Calculated properties

Calculations on Y3Sc2InN6 (C2/m) (+3.6% uniaxial strain along [010], other dimensions held) with DFT-HSE06 yield a computed smallest direct gap of 1.720 eV.

Calculations on V4Pd (I4/mmm, No. 139) with DFT-r2SCAN yield a volume of 13.6 Å³ per atom.